r²SCAN predicts that the Sc-Au-Zn compound Sc$_3$Au$_2$Zn (space group P4/mmm) has a density of states at the Fermi level with spin-orbit coupling of 0.63 per eV per atom.